DFT results

With PBEsol, we obtain for MgZnGa [#129] an average volume per atom of 18 A^3/atom.
Calculations on Zn(ClO2)2 [#2] with r2SCAN yield an average volume per atom of 14 A^3/atom.